Calculations on an O atom (neighbours Ga at 1.86 Å (which has 4 O), Zn at 1.95 Å (4 O), In at 2.13 Å (6 O); 1.99 Å from the defect) at an O vacancy (charge +2; the missing O was bonded to 2 Ga and 1 Zn; nearest metals Ga at 2.1 Å, Zn at 2.2 Å, Ga at 2.6 Å, Zn at 3.0 Å and In at 3.2 Å) in amorphous InGaZnO4 (1 eV broadening, energy scale calibrated to ZnO's measured peak) with LAK with a full core hole on r2SCAN geometries (remark: not checked against measurements; a learned potential made the glass) yield an O K-edge absorption cross section at the 1st of 4 peaks of 0.97 Mb, an O K-edge XANES peak height (absolute cross section, 2nd of 4 peaks) of 0.88 Mb, an O K-edge XANES peak cross-section (peak 3 of 4) of 0.50 Mb and an O K-edge XAS intensity at the top of peak 4 of 4 (as a cross section) of 0.46 Mb. With optB88-vdW//rev-vdW-DF2, we obtain for the step with initial state cyclo[C(CHC)CCCHCH]* and final state CCHCHC(C)CHC* on Rh (211) (remark: not checked against measurements) an energy of reaction with all species adsorbed separately of -0.39 eV. With harmonic transition-state theory on rev-vdW-DF2, we obtain for CH$_3$NH(ads) → CH$_3$N(ads) + H(ads) on Al-terminated RuAl(100) (remark: this method missed its lab check on barriers) a log10 of the forward rate coefficient in s⁻¹ at 200 °C of 1.0, a log10 of the forward rate coefficient in s⁻¹ at 300 °C of 3.3, a log10 of the forward rate coefficient in s⁻¹ at 400 °C of 4.9 and a log10 of the site-normalized backward rate constant in s⁻¹ at unit coverages, 300 °C of 7.2. Calculations on the reaction O-H* + HfCl4 → O-HfCl3* + HCl at a full inhibitor layer of (dimethylamino)trimethylsilane (bound by SiMe3(NMe2) + H* → SiC3H9* + C2H7N; 2.7 per nm²), less one molecule per cell, on amorphous MoO$_3$ surface bearing 4.1 OH groups per square nanometer, a model of the native oxide on Mo metal (1.46 nm² cell) with r2SCAN+rVV10 (remark: not checked against measurements; a surface atom is drawn up, over an unknown barrier; one patch of a glass that a learned potential made) yield a reaction energy from the separated reactants to the adsorbed products of -0.55 eV and a reaction energy from the separated reactants to the separated products of -0.21 eV.